a-SiO2 (4.1 OH/nm²), band of the antisymmetric C-H stretch of CH3 bonded to Si (4 modes per cell) at the reacting site after the step O-H* + O-SiMe2(NMe2)* → (O)2SiMe2* + HNMe2 (earlier: SiMe2(NMe2)2 binds at O-H and loses NMe2 as HNMe2), A_cell = 1.5 nm² by PBEsol (remark: not checked against measurements; one small patch, and a learned potential made the glass; the product may have lower forms) → infrared intensity (per cell, field normal to the surface) 1.1 km/mol
otherwise H-covered Si(110), band of the wag of SiH2 bonded to Cl and Ge (one mode per cell) at the reacting site before the step SiH2Cl* → SiH* + HCl(g) (at two bonded surface atoms (Ge-SiH2Cl and Ge-H)), 1.3 nm² cell by PBEsol (remark: not checked against measurements; rough, from few k-points) → infrared intensity (per cell, summed over both in-plane directions) 41 km/mol